Calculated properties

InAlPSb [Pmm2], +4.5% shear strain between [010] and [100] | PBE | energy relative to the unstrained cell: 3.625 meV/atom | shear stress: 0.927 GPa
WS3 [P6/mmm], at 8 GPa | PBE | density of states within about 0.4 eV of the Fermi level: 0.545 states/eV per atom